DFT results

Formula  Space group  Case  Functional  DOS near E_F (about ±0.2 eV) [states/eV per atom]
orthorhombic ordered AuGaSe0.5Te1.5  Pmm2, no. 25  under 4.5 GPa pressure  PBEsol  0.384
Ge  Ia-3  -  PBE  0.196